r2SCAN+rVV10 predicts that Si substituting for Ge in α-GeSe [Pnma] (1 in 16) has a substitution energy of 0.47 eV.
PBEsol+D3(BJ) gives a Te dopant on an I site (Te_I) in CsH2I [Pmmn] (substituted fraction x = 1/8) (remark: doubtful: it includes the strain energy of another functional's geometry) a substitution energy of 3.18 eV.
DFT (PBEsol) predicts that ZrCu4Al [F-43m] has a bulk modulus of 151 GPa.
DFT (PBEsol) gives VMoP2 [P-3m1] an elastic constant C13 of 160.0 GPa, an elastic constant C33 of 456.6 GPa, an elastic constant C44 of 239.3 GPa, a Poisson's ratio (Hill average) of 0.213, a longitudinal speed of sound in a polycrystal of 8.044 km/s and a transverse speed of sound in a polycrystal of 4.859 km/s.
r2SCAN meta-GGA gives a Sn dopant on a Si site (Sn_Si) (site 4 of 4) in ordered Si3.5Ge2.5C [C2] (substituted fraction x = 1/21) a lattice constant a of 11.61 Å, a lattice constant b of 5.241 Å, a lattice constant c of 8.234 Å, a mean distance from the doped site to its 2 nearest neighbours of 2.247 Å and a change in volume per atom of 1.856 %.
r2SCAN+rVV10 predicts that a neutral Pd vacancy (site 2 of 2) in YPd4Zn8 [C2/m] (26-atom cell, from the pure elements) has a defect formation energy of 2.01 eV.
BEEF-vdW predicts that In substituting for Ge in Mg2Co2Ge [P4/mbm] (12.5% In) has a density of states within about 0.4 eV of the Fermi level of 0.665 states/eV per atom, a spin polarisation near the Fermi level of 0.13 %, a net spin moment of the cell of 4.737 μB and a largest spin moment on one atom of 0.433 μB.
MACE-MPA-0+D3(BJ) (machine-learned potential) predicts that ordered Sc0.8Ga0.2N [Immm] (remark: without LO-TO splitting) has a top optical phonon of 646 cm-1.